Relaxed structures from a DFT study of Zn substituting for Co at the coincidence interface of Si-terminated CoSi2(111) with Ta-terminated WC-type TaN(0001)

They can include metastable forms and reference structures, such as a clean host or a free molecule. Learned potentials proposed many of the starting structures, and made any amorphous part.

A periodic cell (Co34N36Si70Ta48Zn), relaxed in r2SCAN with the first 45 atoms held:
189
Lattice="9.3964 3.255 0 -7.5171 6.51 0 -0.1639 0.9145 26.5371" pbc="T T T"
Si 1.687 0.742 0.128
Si -0.131 4.011 0.103
Si 3.576 4.045 0.129
Si 7.318 3.988 0.099
Si -3.946 4.058 0.101
Si -2.024 7.272 0.135
Si 1.707 7.274 0.096
N 1.868 2.199 21.622
N -0.972 2.737 21.575
N 6.531 3.838 21.599
N 3.727 4.382 21.619
N 0.939 4.903 21.608
N -1.88 5.462 21.583
N -4.708 6.033 21.604
N 5.61 6.568 21.572
N -2.832 8.194 21.626
N 2.803 7.103 21.67
N -0.011 7.632 21.677
N 1.852 9.805 21.669
Ta 0.573 3.221 23.025
Ta 5.259 4.99 23.018
Ta -3.072 6.56 23.031
Ta -2.212 3.837 23.082
Ta 8.086 4.396 23.073
Ta 2.438 5.461 23.113
Ta -0.325 5.97 23.085
Ta -5.94 7.055 23.11
Ta 4.397 7.661 23.074
Ta -1.253 8.77 23.114
Ta 3.425 2.756 23.169
Ta 1.547 8.18 23.328
Si 5.187 3.729 25.204
Si 1.699 3.808 25.207
Si 3.328 7.011 25.234
Si -0.369 7.232 25.238
Si -4.138 7.261 25.209
Si 1.672 10.322 25.232
Si -2.219 3.852 25.54
Co -0.35 2.758 25.626
Co -2.204 6.015 25.647
Co 5.301 6.028 25.629
Co -5.937 5.936 25.697
Co 1.456 6.027 25.702
Co -0.284 9.345 25.703
Co 3.421 2.764 26.134
Si -0.231 1.831 1.565
Si -2.098 5.098 1.575
Si 1.646 5.096 1.583
Si 5.407 5.106 1.569
Si 3.531 8.341 1.579
Si -0.219 8.357 1.584
Si 3.509 1.834 1.788
Co -3.989 4.009 2.339
Co -0.241 3.999 2.338
Co 7.277 4.017 2.335
Co 1.641 7.26 2.344
Co 1.602 0.726 2.374
Co 3.523 4.044 2.369
Co -2.087 7.246 2.375
Si -2.128 2.922 3.133
Si 1.62 2.921 3.135
Si 5.4 2.928 3.133
Si -4.007 6.164 3.146
Si -0.227 6.155 3.141
Si 3.514 6.2 3.135
Si 1.603 9.417 3.144
Si 7.206 4.001 4.647
Si 1.556 0.735 4.67
Si -4.076 3.999 4.654
Si -0.323 3.994 4.653
Si 3.438 3.996 4.667
Si 1.561 7.248 4.659
Si -2.192 7.252 4.676
Co -2.212 2.912 5.429
Co 1.548 2.905 5.413
Co 5.323 2.919 5.412
Co -4.081 6.167 5.432
Co -0.328 6.156 5.433
Co 3.432 6.158 5.419
Co 1.549 9.414 5.426
Si -0.341 1.82 6.176
Si 3.43 1.829 6.157
Si -2.215 5.074 6.203
Si 1.541 5.073 6.188
Si 5.301 5.08 6.205
Si -0.335 8.327 6.183
Si 3.428 8.326 6.164
Si -2.304 2.91 7.714
Si 1.442 2.909 7.687
Si 5.264 2.91 7.684
Si 3.365 6.128 7.697
Si -4.141 6.159 7.712
Si -0.402 6.157 7.723
Si 1.481 9.401 7.706
Co 3.352 1.878 8.45
Co -0.452 1.824 8.496
Co -2.282 5.06 8.528
Co 1.464 5.059 8.506
Co 5.228 5.055 8.541
Co -0.41 8.333 8.486
Co 3.365 8.27 8.463
Si -6.05 7.22 9.075
Si 3.332 4.004 9.214
Si -2.304 7.247 9.211
Si 1.452 7.24 9.248
Si -4.155 3.974 9.289
Si -0.434 3.97 9.293
Si 7.105 3.961 9.287
Si -0.458 1.785 10.739
Si 3.253 1.759 10.655
Si 1.297 5.11 10.707
Si -0.469 8.321 10.735
Si 3.319 8.274 10.682
Si -2.332 5.051 10.79
Si 5.263 5.055 10.78
Co -6.098 7.157 11.293
Co -2.467 7.289 11.512
Co 1.348 7.198 11.608
Co -4.086 3.89 11.737
Co 7.041 3.879 11.771
Co -0.383 4.009 11.83
Zn 3.158 4.196 11.975
Si 5.096 2.886 12.144
Si -0.663 6.263 12.083
Si -2.219 2.741 12.187
Si -4.36 6.122 12.227
Si 1.532 9.441 12.221
Si 1.43 2.559 12.268
Si 3.306 6.564 12.372
Ta 5.363 4.958 14.186
Ta 3.472 2.781 14.342
Ta 8.135 4.385 14.317
Ta -5.957 7.112 14.252
Ta -1.199 8.705 14.311
Ta -2.152 3.919 14.38
Ta -3.045 6.599 14.37
Ta 4.463 7.678 14.395
Ta 1.619 8.12 14.39
Ta 0.608 3.349 14.456
Ta 2.517 5.453 14.453
Ta -0.243 5.985 14.458
N 1.891 2.217 15.813
N -0.94 2.765 15.85
N 6.592 3.851 15.761
N 3.787 4.378 15.818
N -4.668 6.045 15.806
N 5.662 6.554 15.803
N -2.782 8.202 15.822
N 1.89 9.81 15.791
N 0.971 4.919 15.929
N -1.851 5.496 15.881
N 2.858 7.097 15.864
N 0.034 7.649 15.87
Ta 5.339 4.928 17.235
Ta 3.462 2.758 17.264
Ta 0.637 3.293 17.299
Ta -2.185 3.846 17.276
Ta 8.152 4.386 17.254
Ta 2.528 5.473 17.308
Ta -0.297 6.022 17.316
Ta -3.12 6.567 17.274
Ta -5.942 7.102 17.251
Ta 4.399 7.649 17.275
Ta 1.582 8.191 17.294
Ta -1.237 8.733 17.264
N 1.889 2.207 18.724
N -0.944 2.748 18.722
N 6.577 3.844 18.707
N 3.765 4.381 18.722
N 0.948 4.928 18.745
N -1.876 5.474 18.731
N -4.699 6.021 18.718
N 5.637 6.556 18.71
N 2.821 7.106 18.748
N 0.008 7.651 18.748
N -2.813 8.192 18.724
N 1.88 9.811 18.73
Ta 3.439 2.756 20.187
Ta 0.622 3.292 20.17
Ta -2.201 3.841 20.161
Ta 8.13 4.374 20.172
Ta 5.313 4.926 20.153
Ta 2.502 5.473 20.197
Ta -0.311 6.013 20.194
Ta -3.138 6.561 20.166
Ta -5.962 7.096 20.184
Ta 4.374 7.65 20.177
Ta 1.559 8.184 20.236
Ta -1.259 8.724 20.188

A periodic cell (Co34N36Si70Ta48Zn), relaxed in r2SCAN with the first 45 atoms held:
189
Lattice="9.3964 3.255 0 -7.5171 6.51 0 -0.1639 0.9145 26.5371" pbc="T T T"
Si 1.687 0.742 0.128
Si -0.131 4.011 0.103
Si 3.576 4.045 0.129
Si 7.318 3.988 0.099
Si -3.946 4.058 0.101
Si -2.024 7.272 0.135
Si 1.707 7.274 0.096
N 1.868 2.199 21.622
N -0.972 2.737 21.575
N 6.531 3.838 21.599
N 3.727 4.382 21.619
N 0.939 4.903 21.608
N -1.88 5.462 21.583
N -4.708 6.033 21.604
N 5.61 6.568 21.572
N -2.832 8.194 21.626
N 2.803 7.103 21.67
N -0.011 7.632 21.677
N 1.852 9.805 21.669
Ta 0.573 3.221 23.025
Ta 5.259 4.99 23.018
Ta -3.072 6.56 23.031
Ta -2.212 3.837 23.082
Ta 8.086 4.396 23.073
Ta 2.438 5.461 23.113
Ta -0.325 5.97 23.085
Ta -5.94 7.055 23.11
Ta 4.397 7.661 23.074
Ta -1.253 8.77 23.114
Ta 3.425 2.756 23.169
Ta 1.547 8.18 23.328
Si 5.187 3.729 25.204
Si 1.699 3.808 25.207
Si 3.328 7.011 25.234
Si -0.369 7.232 25.238
Si -4.138 7.261 25.209
Si 1.672 10.322 25.232
Si -2.219 3.852 25.54
Co -0.35 2.758 25.626
Co -2.204 6.015 25.647
Co 5.301 6.028 25.629
Co -5.937 5.936 25.697
Co 1.456 6.027 25.702
Co -0.284 9.345 25.703
Co 3.421 2.764 26.134
Si -0.168 1.831 1.569
Si -5.799 5.089 1.581
Si -2.028 5.097 1.574
Si 1.71 5.098 1.582
Si 5.471 5.105 1.569
Si -0.153 8.356 1.583
Si 3.602 1.836 1.789
Co -3.909 4.012 2.337
Co -0.16 3.998 2.341
Co 7.352 4.016 2.338
Co 1.721 7.262 2.344
Co 1.685 0.733 2.374
Co 3.599 4.046 2.376
Co -2 7.246 2.381
Si -2.037 2.923 3.137
Si 1.715 2.921 3.149
Si 5.49 2.93 3.148
Si -3.912 6.168 3.144
Si -0.132 6.156 3.146
Si 3.608 6.205 3.137
Si 1.695 9.421 3.145
Si -3.898 4.003 4.652
Si -0.141 3.993 4.657
Si 3.615 3.997 4.678
Si 7.368 3.998 4.654
Si -5.787 7.247 4.677
Si -2.014 7.249 4.681
Si 1.733 7.249 4.659
Co -2.023 2.914 5.429
Co 1.739 2.903 5.436
Co 5.497 2.908 5.433
Co -3.893 6.173 5.427
Co -0.137 6.158 5.436
Co 3.621 6.168 5.418
Co 1.726 9.414 5.43
Si -0.148 1.823 6.18
Si 3.623 1.827 6.213
Si -2.013 5.077 6.203
Si 1.746 5.079 6.187
Si 5.501 5.079 6.196
Si -0.146 8.327 6.202
Si 3.622 8.335 6.168
Si -2.025 2.912 7.719
Si 1.747 2.914 7.715
Si 5.513 2.9 7.715
Si -0.128 6.145 7.726
Si 3.637 6.144 7.702
Si -3.848 6.17 7.703
Si 1.734 9.387 7.71
Co -0.154 1.813 8.494
Co 3.646 1.83 8.546
Co -2.01 5.077 8.528
Co 1.763 5.067 8.491
Co 5.502 5.059 8.509
Co -0.142 8.306 8.518
Co 3.684 8.31 8.463
Si -5.774 7.228 9.043
Si 1.776 7.245 9.209
Si -3.84 3.951 9.282
Si -0.124 4.002 9.261
Si 3.627 4.006 9.288
Si 7.364 3.958 9.259
Si -1.993 7.222 9.318
Si -0.243 1.854 10.706
Si 1.779 5.093 10.737
Si 3.742 8.224 10.687
Si 3.722 1.871 10.767
Si 5.516 5.048 10.77
Si -1.996 5.064 10.79
Si -0.134 8.312 10.764
Zn -5.773 7.252 11.477
Co 1.868 7.319 11.505
Co -0.125 4.021 11.621
Co -3.787 3.883 11.748
Co 7.322 3.907 11.664
Co 3.605 4.045 11.748
Co -2.015 7.183 11.835
Si 0.062 6.259 12.07
Si -1.895 2.754 12.23
Si 5.393 2.912 12.186
Si 3.683 6.207 12.16
Si 1.768 2.959 12.268
Si -3.956 6.009 12.269
Si 1.713 9.459 12.289
Ta 5.308 4.935 14.157
Ta 3.443 2.8 14.32
Ta 8.115 4.365 14.344
Ta 2.44 5.455 14.304
Ta -5.958 7.121 14.285
Ta 4.379 7.661 14.323
Ta 0.511 3.315 14.406
Ta -2.248 3.901 14.402
Ta -0.398 5.998 14.446
Ta 1.545 8.1 14.401
Ta -1.22 8.692 14.388
Ta -3.102 6.619 14.486
N 1.856 2.233 15.792
N -0.999 2.753 15.846
N 6.552 3.854 15.789
N 3.737 4.398 15.759
N -4.724 6.024 15.821
N 5.593 6.566 15.794
N 2.804 7.074 15.823
N 1.861 9.797 15.798
N 0.907 4.918 15.862
N -1.926 5.482 15.92
N -0.011 7.629 15.89
N -2.826 8.222 15.872
Ta 5.297 4.933 17.225
Ta 3.422 2.767 17.26
Ta 0.601 3.296 17.277
Ta -2.227 3.839 17.284
Ta 8.118 4.383 17.262
Ta 2.484 5.468 17.261
Ta -0.335 6.012 17.314
Ta -3.165 6.568 17.307
Ta -5.978 7.101 17.255
Ta 4.353 7.641 17.259
Ta 1.548 8.182 17.293
Ta -1.272 8.736 17.288
N 1.861 2.211 18.718
N -0.968 2.749 18.72
N 6.551 3.847 18.711
N 3.735 4.387 18.709
N 0.925 4.925 18.729
N -1.901 5.469 18.738
N -4.732 6.015 18.722
N 5.605 6.554 18.707
N 2.795 7.098 18.735
N -2.842 8.197 18.735
N 1.857 9.806 18.732
N -0.015 7.645 18.752
Ta 5.297 4.926 20.15
Ta 3.423 2.759 20.186
Ta 0.609 3.293 20.164
Ta -2.216 3.839 20.162
Ta 8.117 4.375 20.174
Ta 2.488 5.471 20.186
Ta -0.323 6.011 20.193
Ta -3.153 6.56 20.174
Ta -5.976 7.096 20.185
Ta 4.358 7.646 20.174
Ta 1.547 8.181 20.235
Ta -1.272 8.724 20.193
